Calculated properties

HSE06 hybrid DFT run on an O vacancy with added 2 H near the interface of orthorhombic Hf0.5Zr0.5O2(100) on amorphous SiO2, 0.3 Å into the orthorhombic Hf0.5Zr0.5O2 from interface 1 (remark: one site in one model; the passivant doesn't stay bonded at the defect; this method missed its lab check) finished: Fermi energy, from the orthorhombic Hf0.5Zr0.5O2 VBM, at which charge states +4 and +2 are equally stable = 2.81 eV